Simulation summary

missing O atom with S added, near the boundary of amorphous La2O3 on amorphous SiO2, 1.8 Å into the amorphous La2O3 from interface 1 by HSE06 hybrid DFT (remark: one site in one model; the defect moves or rebonds away from this site; its depth differs with its charge) => total spin magnetisation in charge state +1 1 μB, shortest bond length of the S atom, to La, charge state +1 3.164 Å, IAO atomic charge of S for the defect in charge state +1 -0.43 e, Hirshfeld spin on the main spin-bearing atom, S, q = +1 0.44 μB
interstitial O near the interface of amorphous HfO2 on amorphous Al2O3, 1.9 Å into the amorphous Al2O3 from interface 1, bonded to 1 Al + 2 Hf at charge +2, bonded to 2 Al + 1 Hf at charge -2 by HSE06 hybrid DFT (remark: one site in one model; the defect moves or rebonds away from this site; its depth differs with its charge) => total spin magnetisation in charge state -2 0.00 μB, shortest bond length of the O atom, to Al, charge state -2 1.744 Å, IAO atomic charge of O for the defect in charge state -2 -0.84 e
nitrogen on the oxygen site near the interface of a-Al2O3 on a-InGaZn4O7, 6.4 Å into the amorphous InGaZn4O7 from interface 1, at a site bonded to 1 Ga + 1 In + 2 Zn by HSE06 hybrid DFT (remark: one site in one model) => total spin magnetisation in charge state -1 0.00 μB, shortest bond length of the N atom, to Ga, charge state -1 1.922 Å, IAO atomic charge of N for the defect in charge state -1 -1.18 e
Si DB (N_3 back-bonds) with added F, Si3N4 on polar GaN, near-interface, 1.0 Å into the amorphous Si3N4 from interface 2, the N face, (000-1), of GaN against Si3N4 by HSE06 hybrid DFT (remark: one site in one model) => total spin magnetisation in charge state +2 0.00 μB, shortest bond length of the F atom, to Si, charge state +2 1.604 Å, IAO atomic charge of F for the defect in charge state +2 -0.52 e
As dangling bond backed by one each of As, Ga and In, with an OH group added, near the interface of Al2O3 on As-terminated In0.5Ga0.5As(001), 1.3 Å into the In0.5Ga0.5As from interface 2, the lower As-terminated (001) face of In0.5Ga0.5As against Al2O3 by HSE06 hybrid DFT (remark: one site in one model; the passivant doesn't stay bonded at the defect; the defect moves or rebonds away from this site; its depth differs with its charge) => total spin magnetisation in charge state -1 1 μB, Hirshfeld spin on the main spin-bearing atom, As, q = -1 0.45 μB
ordinary Si–Si bond with 2 extra Cl atoms near the SiO2/Si(001) interface, with the SiO2 nitrided, 1.2 Å into the Si from interface 1 by HSE06 hybrid DFT (remark: one site in one model; the passivant doesn't stay bonded at the defect) => total spin magnetisation in charge state -2 0.00 μB
an O vacancy near the interface of Al2O3 on As-terminated GaAs(001), 4.0 Å into the amorphous Al2O3 from interface 1, the upper As-terminated (001) face of GaAs against Al2O3, at a site bonded to 3 Al by HSE06 hybrid DFT (remark: one site in one model) => total spin magnetisation in charge state 0 0.00 μB, minimum Al–Al distance across the vacancy (q = 0) 3.25 Å
interface-adjacent H interstitial at the coherent Al0.25Ga0.75As/GaAs(001) heterointerface, 2.8 Å into the Al0.25Ga0.75As from interface 1, bonded to 1 As + 1 Ga at charge +1, bonded to 1 Al at charge -1 by HSE06 hybrid DFT (remark: one site in one model; its depth differs with its charge) => total spin magnetisation in charge state +1 0.00 μB, shortest bond length of the H atom, to As, charge state +1 1.528 Å, IAO atomic charge of H for the defect in charge state +1 -0.05 e
near-interface Ga dangling bond (three N neighbours) with an extra H, Al2SiO5 on GaN(0001), 0.8 Å into the GaN from interface 1, the Ga face, (0001), of GaN against Al2SiO5 by HSE06 hybrid DFT (remark: one site in one model) => total spin magnetisation in charge state 0 0.00 μB
one chlorine atom on suspended defect-free monolayer 1H-MoS2, where it lands by RPBE-D3(0) on r2SCAN+rVV10 geometries => total m_spin 1 μB
interstitial H near the interface of pseudomorphic Al0.5Ga0.5N on GaN(0001), 5.1 Å into the GaN from interface 2, the N face, (000-1), of GaN against Al0.5Ga0.5N, bonded to 1 N at charge +1, bonded to 3 Ga at charge -1 by HSE06 hybrid DFT (remark: one site in one model) => total spin magnetisation in charge state -1 0.00 μB, shortest bond length of the H atom, to Ga, charge state -1 1.831 Å, IAO atomic charge of H for the defect in charge state -1 -0.25 e
interstitial H near the interface of HfO2 on Ga-terminated GaAs(001), 4.4 Å into the amorphous HfO2 from interface 2, the lower cation-terminated (001) face of GaAs against HfO2, bonded to 1 O at charge +1, bonded to 2 Hf at charge -1 by HSE06 hybrid DFT (remark: one site in one model) => total spin magnetisation in charge state -1 0.00 μB, shortest bond length of the H atom, to Hf, charge state -1 1.974 Å, IAO atomic charge of H for the defect in charge state -1 -0.30 e
H interstitial near the Si(001) interface with HfSiO4, 3.7 Å into the Si from interface 1, the upper (001) face of Si against HfSiO4, bonded to 2 Si at charge +1, bonded to 1 Si at charge -1 by HSE06 hybrid DFT (remark: one site in one model; its depth differs with its charge) => total spin magnetisation in charge state +1 0.00 μB, shortest bond length of the H atom, to Si, charge state +1 1.604 Å, IAO atomic charge of H for the defect in charge state +1 -0.12 e
interstitial oxygen close to the interface of Al2O3 with the (0001) face of 4H-SiC, 0.5 Å into the amorphous Al2O3 from interface 2, the C face, (000-1), of 4H-SiC against Al2O3, bonded to 3 Al at charge 0, bonded to 4 Al at charge -2 by HSE06 hybrid DFT (remark: one site in one model; the defect moves or rebonds away from this site; its depth differs with its charge) => total spin magnetisation in charge state -2 0.00 μB, shortest bond length of the O atom, to Al, charge state -2 1.861 Å, IAO atomic charge of O for the defect in charge state -2 -0.86 e
Te on Si's site near the interface of pseudomorphic Si0.75Ge0.25 on Si(001), 2.1 Å into the Si0.75Ge0.25 from interface 1, at a site bonded to 4 Si by HSE06 hybrid DFT (remark: one site in one model) => total spin magnetisation in charge state +1 1 μB, shortest bond length of the Te atom, to Si, charge state +1 2.636 Å, IAO atomic charge of Te for the defect in charge state +1 0.30 e, Hirshfeld spin on the main spin-bearing atom, Si, q = +1 0.09 μB
O vacancy near the interface of m-ZrO2(001) on a-SiO2, 0.6 Å into the amorphous SiO2 from interface 2, at a site bonded to 1 Si + 1 Zr by HSE06 hybrid DFT (remark: one site in one model) => total spin magnetisation in charge state 0 0.00 μB, shortest interatomic distance across the vacant site, Si-Zr, for charge state q = 0 3.13 Å
an O vacancy with 2 N in place of 2 O beside it near the interface of amorphous SiO2 on amorphous InGaZnO4, 1.6 Å into the amorphous SiO2 from interface 1 by HSE06 hybrid DFT (remark: one site in one model) => total spin magnetisation in charge state 0 0.00 μB
a Si vacancy near the interface of Si2N2O on Si(001), 0.9 Å into the Si from interface 2, at a site bonded to 1 N + 1 O + 2 Si by HSE06 hybrid DFT (remark: one site in one model; its rebonding leaves an atom further out short of a bond) => total spin magnetisation in charge state +2 0.00 μB, shortest interatomic distance across the vacant site, O-Si, for charge state q = +2 1.67 Å
interstitial O atom in the vicinity of the a-HfO2/a-In3GaZn2O8 interface, 5.1 Å into the amorphous HfO2 from interface 1, bonded to 3 Hf + 1 O at charge +2, bonded to 3 Hf at charge -2 by HSE06 hybrid DFT (remark: one site in one model; the defect moves or rebonds away from this site) => total spin magnetisation in charge state -2 0.00 μB, shortest bond length of the O atom, to Hf, charge state -2 2.076 Å, IAO atomic charge of O for the defect in charge state -2 -0.80 e
missing O atom with H added, near the boundary of amorphous HfO2 on amorphous SiO2, 5.5 Å into the amorphous SiO2 from interface 1 by HSE06 hybrid DFT (remark: one site in one model; the passivant doesn't stay bonded at the defect; its depth differs with its charge) => total spin magnetisation in charge state -1 0.00 μB, shortest bond length of the H atom, to Si, charge state -1 1.465 Å, IAO atomic charge of H for the defect in charge state -1 -0.22 e